Formula & Symmetry & System & Method & Density of states within about 0.2 eV of the Fermi level [states/eV per atom] & Spin polarisation near the Fermi level [%] & Largest spin moment on one atom [μB] \\
\hline
FeCoPdNi (110) surface & #99 & 7.2 Å film & vdW-DF-C09 & 1.008 & -70.82 & 3.094 \\